transition-state theory on RPBE with PBEsol's prefactor gives a single zirconium adatom at an A-type step, with its square microfacet, on Pd(111) (remark: the same calculation in r2SCAN+rVV10 missed its lab check on barriers; the adatom is metastable, as it's lower once it enters or rearranges the surface; the slab's magnetism may be an artefact) a rate per path of hopping along the step's foot (25 °C) of 1500 s⁻¹, a rate per path of hopping along the step's foot (100 °C) of 110000 s⁻¹, a rate per path of hopping along the step's foot (250 °C) of 1.6e+07 s⁻¹ and a rate per path of hopping along the step's foot (400 °C) of 2.5e+08 s⁻¹.

RPBE//rev-vdW-DF2 gives the surface reaction RuH2(PF3)2_ads → RuH2(PF3)_ads + PF3_ads at the Al/Ru-terminated (110) surface of RuAl (remark: this method puts whole depositions too far uphill; a bond is so stretched that an adsorbate may be little more than its pieces; a ligand is bound by another atom than usual) a reaction energy (each species adsorbed separately) of -0.44 eV.

r²SCAN on HSE06 geometries gives a substitutional F impurity at the O site next to a substitutional Si impurity at the Ge site (F_O–Si_Ge) in α-quartz germanium oxide (charge 0, spin 1/2, about C1 symmetry, nucleus: O with 2 Ge at 1.74 to 1.75 Å, 3.37 Å from the atom with the most spin) (remark: this charge is never the stable one; in a test radical the isotropic part was over 25% off the all-electron value) an isotropic ¹⁷O hyperfine coupling a of -10.2 MHz and an axial ¹⁷O hyperfine coupling b (A∥ = a + 2b) of -0.69 MHz.

r²SCAN+rVV10 predicts that the band of the O-H stretch of hydrogen-bonded OH bonded to Si (one mode per cell) at the reacting site before the step O-MoOCl3* + H2O → O-MoOCl2(OH)* + HCl (earlier: MoOCl4 binds at O-H and loses Cl as HCl) on alpha-cristobalite SiO2 (101) surface carrying 4.9 × 10¹⁴ single silanols/cm² (simulation cell of 1.6 nm²) (remark: such values missed their lab check in r2SCAN+rVV10) has a harmonic wavenumber of 3672 cm-1 and a harmonic wavenumber with D in place of H of 2674 cm-1.

RPBE predicts that diffusion of the Ta vacancy along the Σ13 (31-40) twin boundary in WC-type TaN (remark: not checked against measurements) has a migration barrier (along [0001]) of 1.03 eV, a migration barrier (along [5-720]) of 3.70 eV, a migration barrier in the easiest direction minus the bulk's of -0.68 eV and a migration barrier in the easiest direction minus the bulk's, plus the segregation energy of -1.59 eV.

r²SCAN ΔSCF on r²SCAN+rVV10 geometries gives an O atom (in C14H20HfO; bonded to C and Hf) of reacted Hf(MeCp)2Me(OMe) (rearranged) on bare Mo(110) surface (adsorbed at a surface density of 0.65 × 10¹⁴ per cm²) (remark: its lab check passed, but had no case like this; other products may be lower) a core-level O 1s binding energy (from the Fermi level, calibrated to one measured line) of 531.32 eV.

optB88-vdW//rev-vdW-DF2 gives SiH3SiHSiH3(ads) on (Co,Si)-terminated CoSi(100) with CO(ads) already present at 3.4 nm⁻² (A = 1.17 nm²) (remark: the same calculation in rev-vdW-DF2 missed its lab check on clean surfaces; an adsorbate has partly split) a formation energy (against SiH4(g) and H2(g)) of -2.72 eV and a change in adsorption energy from the clean surface (positive if weaker) of 0.34 eV.

r2SCAN meta-GGA predicts that an O atom (bonded to 3 In; 3.31 Å from the defect) at an O vacancy (charge +2; the missing O was bonded to 3 In; nearest metals In at 2.3 Å, In at 2.4 Å, In at 3.3 Å, In at 3.4 Å and In at 4.0 Å) in In2O3 in the amorphous phase (remark: not checked against measurements; a learned potential made the glass; includes a lasting rearrangement of the glass; without the cell's charged background, about 0.2 eV higher per unit of positive charge; with the core hole its sign may differ) has an initial-state O 1s binding-energy shift (relative to its element's mean in the defect-free film) of -0.22 eV and an initial-state O 1s binding-energy shift (relative to the same atom without the defect) of 0.15 eV.

r2SCAN meta-GGA gives an O atom (bonded to 2 In and 1 Ga; 2.64 Å from the defect) at an O vacancy holding one H (charge -1; as H on metal; the missing O was bonded to 3 In and 1 Ga; nearest metals Ga at 1.5 Å, In at 2.4 Å, In at 2.4 Å, In at 2.5 Å and Ga at 3.6 Å) in amorphous indium-gallium oxide (1:1 In:Ga) (remark: such values missed their lab check; a learned potential made the glass; it may ionize in a larger cell; metals trap two of the electrons, and in HSE06 such forms are almost never as stable as charge +1) a quadrupole coupling C_Q of ¹⁷O of 5.01 MHz and a field-gradient asymmetry η of 0.30.

r²SCAN+rVV10 predicts that SiH2(NEt2)2 adsorbed on a free monolayer of WS2 (coverage 0.72 per nm², intact) (remark: not checked against measurements) has an adsorption energy (negative if bound) of -0.68 eV.

RPBE predicts that Ge DB with Ge_2O backbonding near the Al2O3/Ge(001) interface (0.3 Å into the Ge from interface 2, the lower (001) face of Ge against Al2O3, total charge 0, reaction: Ge-H + HF → Ge-F + H2) (remark: one path at one site in one model; the products have a lower arrangement; not checked against measurements) has a reverse barrier of 0.56 eV.

rev-vdW-DF2 gives Cp adsorbed on Si-terminated PtSi(011) (axes b < a < c) precovered with 15.8 Si per nm² (1.58 nm² cell) (remark: the search may have missed a lower arrangement of the layer) a shortest bond from adsorbate C to surface Si of 1.94 Å and a longest C-C bond length within the adsorbate of 1.57 Å.

PBEsol on HSE06 geometries predicts that a substitutional W impurity at the Hf site next to the O vacancy (W_Hf–V_O) in ordered Hf0.5Zr0.5O2 in Pc (polar orthorhombic phase, Hf and Zr in alternate (001) planes, charge -1, spin 1/2, on the O site with 1 Hf and 2 Zr at a mean 2.11 Å, about C1 symmetry, nucleus: Hf with 7 O at 2.04 to 2.25 Å, 3.43 Å from the atom with the most spin) (remark: this charge is never the stable one; the ground state is unsure) has a net spin on the atom (in its Voronoi cell) of 0.004 electrons.

LDA on r²SCAN+rVV10 geometries predicts that a Pca2_1 ZrO2 (101) slab in vacuum (8 cation layers) (37 Å² surface cell with 1 O chemisorbed on each side in a peroxide configuration, polar along [001]) (remark: not checked against measurements; includes the effect of the field from its faces' net charge; it may have no barrier to the lower form; only metastable) has an excess energy per surface area (mean of both faces, relative to the crystal and free O2 at 0 K) of 1.929 J/m² and an energy relative to the bulk monoclinic (P21/c) phase and free O2 at 0 K of 598.3 meV per cation.

transition-state theory with Eckart tunneling on ωB97M-V//ωB97X-D3(BJ) gives the gas-phase reaction Hf(CH3O)(MeCp)2(CH3) + SiH3NHSiH3 → Hf(N(SiH3)2)(CH3O)(MeCp)2 + CH4 (second reactant: a molecular model of an imide bridge; surface modeled: silicon nitride) (remark: not checked against measurements) a log10 of the reaction probability per collision (100 °C, high-pressure limit) of -18.2, a log10 of the reaction probability per collision (200 °C, high-pressure limit) of -16.0, a log10 of the reaction probability per collision (300 °C, high-pressure limit) of -14.5 and a log10 of the reaction probability per collision (400 °C, high-pressure limit) of -13.4.

r²SCAN on r²SCAN+rVV10 geometries predicts that a Pca2_1 ZrO2 (001) slab in vacuum (6 cation layers) (polar c axis, 1×2 cell, 2 OH⁻ on the P+ face and 2 H⁺ on the P− face, 1 Ba_Zr + 1 V_O per 53 Å² cell, Ba in the outermost cation layer of the P+ face) (remark: not checked against measurements; includes a lasting rearrangement of the host) has a solution energy (taking up rock-salt BaO and giving off monoclinic ZrO2) of -1.776 eV per Ba.

PBE0-D3(BJ)/SMD//B3LYP-D4 gives HF-induced splitting of In(OH)2(H2O)-AsH2 (InAs model cluster) at its In–As bond under aqueous conditions (1 extra explicit water, etchant concentration 1 mol dm⁻³, route on which the metal binds the new group first) (remark: this method missed its lab check; the metal has fewer neighbors than in many solids, so may react far more easily than its film; the metal may hold too few waters; ωB97M-V's barriers on metals are below measured ones) a Gibbs energy barrier at 25 °C (largest rise from the reactants or any minimum reached first) of 93.0 kJ/mol and a log10 of the Eyring rate per bond in s⁻¹ (25 °C, 1 mol/L of etchant) of -3.5.

detailed balance with unit sticking on RPBE//rev-vdW-DF2 gives CF2CCHCCF adsorbed on Al/Cu-terminated θ-CuAl2(101) (remark: the same calculation in rev-vdW-DF2 missed its lab check on binding energies) a log10 of the desorption rate constant in s⁻¹ (200 °C) of -6.3, a log10 of the desorption rate constant in s⁻¹ (300 °C) of -1.7 and a log10 of the desorption rate constant in s⁻¹ (400 °C) of 1.5.

HSE06 hybrid DFT gives an interfacial N dangling bond backed by two Si and one Ga, with F added, in Si3N4 on the polar faces of GaN (1.4 Å deep in a-Si3N4 on Ga-face GaN (0001), interface 1) (remark: one site in one model; the site was built around H, so may be tight; a lower structure may be missing; not checked against measurements) a binding energy (positive if bound) relative to a free F atom (Fermi level at mid-gap of GaN) of 1.22 eV and a binding energy (positive if bound) relative to a free F atom (Fermi level at the CBM of GaN) of -0.39 eV.

r²SCAN + transition-state theory predicts that H interstitial in an amorphous In-Si mixed oxide (In:Si = 14:1 by moles of metal) (structure 3, 152 atoms per cell) (remark: a learned potential made the glass; not checked against measurements) has a ratio of the proton's diffusivity to the deuteron's (at 100 °C) of 1.9, a ratio of the proton's diffusivity to the deuteron's (at 200 °C) of 1.6, a ratio of the proton's diffusivity to the deuteron's (at 300 °C) of 1.4 and a ratio of the proton's diffusivity to the deuteron's (at 400 °C) of 1.3.

harmonic transition-state theory on optB88-vdW//rev-vdW-DF2 gives the conversion of adsorbed CF3C(O)2CHC(CF3)O and adsorbed oxygen into adsorbed CF3C(O)2CC(CF3)O and adsorbed OH on Ir(100) (remark: the same calculation in rev-vdW-DF2 missed its lab check on barriers) a log10 of the forward rate constant in s⁻¹ (200 °C, per site at unit coverages) of 2.9, a log10 of the forward rate constant in s⁻¹ (300 °C, per site at unit coverages) of 4.7, a log10 of the forward rate constant in s⁻¹ (400 °C, per site at unit coverages) of 6.0 and a log10 of the backward rate constant in s⁻¹ (300 °C, per site at unit coverages) of 3.2.

r2SCAN meta-GGA gives an O atom (bonded to 3 Ga; 2.84 Å from the defect) at an O vacancy holding one H (charge +1; as H on metal; the missing O was bonded to 3 Ga; nearest metals Ga at 1.9 Å, Ga at 1.9 Å, Ga at 2.6 Å, In at 3.2 Å and Ga at 3.3 Å) in amorphous indium-gallium oxide (1:2 In:Ga) (remark: such values missed their lab check; a learned potential made the glass) a quadrupole coupling C_Q of ¹⁷O of 6.04 MHz and a field-gradient asymmetry η of 0.20.

r2SCAN meta-GGA predicts that an interstitial O2 molecule in amorphous In-Ga-Zn oxide (In:Ga:Zn = 4:2:3) (Fermi level at the conduction band minimum, against O2 gas) (remark: a learned potential made the glass; not checked against measurements, and a related check on crystals missed; without dispersion) has a standard deviation over sites beside voids of the formation energy (charge 0) of 0.31 eV.

r²SCAN on HSE06 geometries gives a substitutional vanadium impurity at the Si site next to the C vacancy in 4H-silicon carbide (4H polytype, charge 0, spin 1/2, on the hexagonal site of C and the hexagonal site of Si, about Cs symmetry, nucleus: C with 4 Si at 1.87 to 1.89 Å, 3.46 Å from the atom with the most spin, mean of 2 alike) a net spin on the atom (in its Voronoi cell) of -0.016 electrons.

r²SCAN+rVV10//rev-vdW-DF2 predicts that the reaction Al(CH3)2ClI* + ZrI3* → Zr(CH3)I3* + Al(CH3)ClI* on Al-terminated D023-ZrAl3(110) (remark: this method puts whole depositions too far uphill) has a reaction energy (each species adsorbed separately) of -0.84 eV.

HSE06 hybrid DFT gives V_O defect in the interface region of Si4O5N2 on Si(001) (0.8 Å into the amorphous Si4O5N2 from interface 1, total charge 0, reaction: among the atoms of Si-Si + HF, a step that breaks F-H and forms Si-F and Si-H) (remark: one path at one site in one model; a more direct path may be much lower; an end point may not be fully relaxed; may include a change elsewhere in the stack; the climb out of an intermediate well exceeds this barrier; more than one step, with one saddle converged; not checked against measurements) a forward barrier of 0.11 eV.

ωB97X-D3(BJ) predicts that the transition state of the gas-phase protolysis Pt(acac)2 + H2O2 → Pt(acac)(OOH) + Hacac (singlet path; Hacac: acetylacetone (enol), acac: acetylacetonate) has a Pt-O distance (breaking bond) of 2.00 Å, a Pt-O Mayer bond order (breaking bond) of 0.59, a H-O distance (breaking bond) of 1.13 Å, a H-O Mayer bond order (breaking bond) of 0.63, a Pt-O distance (forming bond) of 2.02 Å and a Pt-O Mayer bond order (forming bond) of 0.62.

HSE06 hybrid DFT gives interstitial Ti (Ti_i) in ZB gallium(III) arsenide (net magnetization 2 μB (q = +2), 3 μB (q = +1)) (remark: from an extrapolated curve; such barriers missed their lab check, and real ones can be far lower) a classical capture barrier from the configuration-coordinate curves (hole capture at charge +1) of 0.53 eV.

B3LYP-D4/C-PCM with no outer waters gives [Nb(O2)3(H2O)2]⁻ in aqueous solution (roughly dodecahedral, singlet, ligand bound by 6 O; ligand, in any protonation state: peroxide) a O-H bond length of the most positive H of 0.972 Å, a zero-point energy of 173.6 kJ/mol and a coordination number of Nb of 8.

RPBE on r²SCAN+rVV10 geometries gives a shorted PbZr0.5Ti0.5O3-based FeCAP (P4mm phase, (001) orientation) with Cu(001) electrodes (16 cation planes thick, ending in (Zr,Ti)O2 below and PbO above, ordered alloy, fcc Cu strained to fit the film, single domain) (remark: not checked against measurements; an interface reacted; a band edge may be pinned at the Fermi level; such voltages were far off in lab checks, mostly with the wrong sign) a built-in voltage (top electron barrier minus bottom, at zero displacement field) of 0.10 V.

r2SCAN meta-GGA gives an In atom (bonded to 5 O; 3.59 Å from the defect) at an O vacancy with one H 2.1 Å away (charge -1; as H on metal; the missing O was bonded to 3 In; the metals nearest to the vacant site are In at 1.8 Å, In at 2.1 Å, In at 2.5 Å, In at 3.7 Å and In at 3.7 Å) in a-In–Ga–Zn–O with cation ratio In:Ga:Zn = 3:1:2 (remark: not checked against measurements; a learned potential made the glass; the structure isn't a minimum in HSE06; it may ionize in a larger cell; metals trap two of the electrons, and in HSE06 such forms are almost never as stable as charge +1; without the cell's charged background, about 0.2 eV higher per unit of positive charge; with the core hole its sign may differ) an initial-state In 1s binding-energy shift (relative to its element's mean in the defect-free film) of -0.09 eV and an initial-state In 1s binding-energy shift (relative to the same atom without the defect) of -0.08 eV.

HISS gives O interstitial near the amorphous HfO2/amorphous In2O3 interface (amorphous In2O3 side of interface 1, depth 1.0 Å, bound to 1 Hf and 2 In in the +2 charge state, 2 Hf and 2 In in the -2 state) (remark: one site in one model; a metastable level in HSE06; the glass itself may hold the carrier; the defect moves or rebonds away from this site; not converged with the cell's size; the same calculation in HSE06 missed its lab check) a transition level above valence band of amorphous In2O3 (+2/+1) of 2.24 eV.